At the r²SCAN level, β-Ga2O3 (C2/m) with Sc on 8.33% of the Ga sites (3.2×10²¹ cm⁻³) (periodic array of neutral dopants, site beside 6 O, at the undoped r2SCAN lattice) (remark: not checked against measurements) shows a mean Δa/a0 (free cell) of 0.664 %, a lattice strain along a if the cell were freed of 0.786 %, a lattice strain along b if the cell were freed of 0.759 %, a lattice strain normal to a and b if the cell were freed of 0.447 %, a linear lattice strain per unit dopant concentration of 2.09 Å3 and a computed band gap change due to dopant-induced lattice strain alone of -0.157 eV.
At the transition-state theory on rev-vdW-DF2//r2SCAN+rVV10 level, the reaction O-H* + MoOCl4 → O-MoOCl3* + HCl on 4H-SiC(0001), with one OH on each top Si atom (0.98 nm² cell, gas at 10 Pa) (remark: this method missed its lab check on sticking probabilities; a higher saddle may lie on the way; on the hexagonally stacked one of this polytype's two terraces) shows a log10(k_rev/s⁻¹) at 250 °C of 9.8 and a decadic logarithm of the reaction probability per incident molecule at 250 °C of -12.1.
At the ωB97M-V//ωB97X-D3(BJ) level, the entrance-channel complex of the gas-phase SiH(CH3)3 + AlH3 → SiH2(CH3)2 + AlH2(CH3) exchange reaction (singlet state) (remark: not checked against measurements) shows an enthalpy at 298 K with respect to the infinitely separated reactants of -39.7 kJ mol⁻¹.
At the optB88-vdW//rev-vdW-DF2 level, surface decomposition of AlH3* to AlH2* + H* on the Al termination of Al3Ta(110) (remark: this method puts whole depositions too far uphill) shows a reaction energy with each species adsorbed separately of 0.72 eV.
According to ωB97M-V//r2SCAN+rVV10, SF4 adsorbed on a β-Si3N4(0001) surface terminated with 6.0 NH2 nm⁻² and 6.0 NH nm⁻² (coverage 0.67 × 10¹⁴ cm⁻², molecular state) (remark: not checked against measurements) has an adsorption energy E_ads (negative = exothermic) of -0.45 eV.
At the r²SCAN level, a Zn atom (bonded to 4 O; 3.99 Å from the defect) at an O vacancy (charge +2; the missing O was bonded to 1 In and 3 Zn; nearest metals Zn at 2.0 Å, Zn at 2.3 Å, In at 2.6 Å, Zn at 2.7 Å and Zn at 3.3 Å) in amorphous In-Zn oxide (In:Zn = 1:3) (remark: such values missed their lab check; a learned potential made the glass) shows a zinc-67 quadrupolar coupling C_Q of 21.0 MHz and a η (EFG) of 0.53.
At the ωB97M-V//ωB97X-D3(BJ) level, gaseous TiCpF2 (name: (cyclopentadienyl)difluorotitanium) shows a ΔE_relax (cation, neutral geometry → cation geometry) of -0.16 eV.
According to r2SCAN+rVV10, the reaction Hf(NMe2)4 → C8H23HfN4* + H* (by C-H scission; Hf(NMe2)4 = tetrakis(dimethylamido)hafnium) at a full inhibitor layer of trimethoxy(propyl)silane (bound by Si(nPr)(OMe)3 → SiC6H15O3* + ½ H2; 1.9 per nm²) on bare Ru(0001) slab (supercell area of 1.57 nm²) (remark: not checked against measurements) has a TS energy relative to separated reactants of 0.52 eV, an activation barrier relative to the adsorbed state of 1.30 eV, an ETS(inhibited) − ETS(uninhibited), each at its best site of 4.09 eV and a reaction energy with the products still adsorbed, referenced to the separated reactants of -0.04 eV.
According to LAK on r2SCAN geometries, an In atom (bonded to 6 O at 2.03 to 2.29 Å) in amorphous indium gallium zinc oxide with an atomic ratio of In:Ga:Zn = 3:1:1 (pristine, quenched model 2) (remark: such values missed their lab check, which had only other elements; a learned potential made the glass) has a nuclear quadrupole interaction constant C_Q(¹¹⁵In) of 192 MHz.
At the PBEsol on HSE06 geometries level, copper substituting for hafnium in Hf1 O4 Zr1 (Pc) (polar orthorhombic phase, Hf and Zr in alternate (001) planes, charge -1, spin 1, about C1 symmetry, nucleus: Cu with 5 O at 1.93 to 2.09 Å, part of the defect and with the most spin) (remark: not checked against measurements) shows a copper-63 quadrupolar coupling constant of -13.2 MHz.
At the r2SCAN+rVV10 level, tetrakis(ethylmethylamido)hafnium adsorbed on a full inhibitor layer of butanethiol (bound by BuSH → C4H9* + S* + ½ H2; 2.7 per nm²), less one molecule per cell, on bare W(110) slab (supercell area of 1.48 nm²) shows a shortest hydrogen–tungsten distance, from the molecule to the surface of 2.23 Å, a height of the precursor's Hf relative to the undisturbed layer's topmost non-H atom of 1.3 Å and a net Bader charge of the adsorbed molecule of -0.02 e.
According to r²SCAN, a W atom (bonded to 1 O at 2.25 Å, 8 W at 2.60 to 3.35 Å and 1 Hf at 3.37 Å; in the electrode's outer plane that the polarization points towards) in a stack of orthorhombic Hf0.5Zr0.5O2 capacitor with W(001) electrodes (remark: one small model of the interface) has a ground-state Bader charge of W of -0.11 e.
According to LAK on r2SCAN geometries, an O atom (bonded to 2 In, 1 Ga and 1 Zn at 1.99 to 2.23 Å) in amorphous indium gallium zinc oxide with an atomic ratio of In:Ga:Zn = 4:1:1 (pristine, quenched model 4) (remark: such values missed their lab check; a learned potential made the glass) has a ¹⁷O C_Q of 2.67 MHz.
According to r2SCAN+rVV10, the band of the O-H stretch of hydrogen-bonded OH bonded to two Al (7 modes per cell) on hydroxylated α-Al2O3(0001) surface with 15.3 bridging OH groups per nm² (simulation cell of 1.4 nm²) (remark: such values missed their lab check in r2SCAN+rVV10) has an intensity-weighted centroid of the harmonic frequencies of 3577 cm^-1 and a harmonic freq. (deuterated, H → D) of 2604 cm^-1.
At the harmonic transition-state theory on RPBE//rev-vdW-DF2 level, the elementary step C2H2* → 2 CH* on TiSi(210) with Si termination (indexed with b < c < a) shows a log10 of the rate constant of the forward reaction in s⁻¹ at 200 °C of -0.4, a log10 of the rate constant of the forward reaction in s⁻¹ at 300 °C of 2.0, a log10 of the rate constant of the forward reaction in s⁻¹ at 400 °C of 3.7, a log10(k_rev/s⁻¹) at 300 °C, per site at unit coverages of 4.5 and a log10 γ at 300 °C, γ = reaction probability per gas-surface collision of -0.3.
According to r2SCAN+rVV10, the etch step (*Si)SiCl3 + H(g) → *Si• + SiHCl3(g) (H• breaking the last Si-Si back bond; once the site has reacted with 2 Cl2) on 2×1-reconstructed Si0.5Ge0.5(100) surface, one Cl per dimer atom (cell area 1.22 nm²) (remark: this method missed its lab check on barriers; includes the strain of a crowded layer; one random arrangement of the alloy; semilocal DFT tends to lower or remove radicals' barriers; the saddle covers only part of the step) has an Ea from the adsorbed state of 0.33 eV, a TS energy relative to separated reactants of 0.26 eV and an overall barrier including desorption (largest rise from any state to a later one) of 0.33 eV.